Computed values

[WC] HfTiGe2Si2 (C2), +2.4% biaxial strain in the (001) plane, other dimensions held: density of states within about 0.2 eV of the Fermi level = 0.349 states/eV per atom
[r²SCAN] Fe3Si (Fm-3m): density of states within about 0.2 eV of the Fermi level = 0.719 states/eV per atom, mean Fermi velocity = 4.092 10⁵ m/s, spin polarisation near the Fermi level = -43.14 %, largest spin moment on one atom = 2.610 μB [experimental value: ordered moment 2.2 μB (D0_3 (AlFe3 type), for Fe, 0 K, C site)]
[r²SCAN] Pd2MnNiO4 (C2/m, #12): density of states within about 0.2 eV of the Fermi level = 0.280 states/eV per atom, spin polarisation near the Fermi level = 43.61 %, largest spin moment on one atom = 2.765 μB
[revPBE] NaLiFe2P2 (P4mm, #99), +0.5% biaxial strain in the (001) plane: density of states within about 0.2 eV of the Fermi level = 0.442 states/eV per atom
[r2SCAN+rVV10] SbNbS4 (P-6m2): density of states within about 0.2 eV of the Fermi level = 0.617 states/eV per atom
[SCAN] SbAlP2 (R3m, #160) (remark: doubtful): density of states within about 0.2 eV of the Fermi level = 0.072 states/eV per atom
[SCAN] PbSnSbF (Amm2, #38): density of states within about 0.2 eV of the Fermi level = 0.380 states/eV per atom, mean Fermi velocity = 6.517 10⁵ m/s
[revPBE+D3(BJ)+SOC] B2 LuAu, -3% biaxial strain in the (111) plane: density of states within about 0.2 eV of the Fermi level = 0.497 states/eV per atom, mean Fermi velocity = 6.685 10⁵ m/s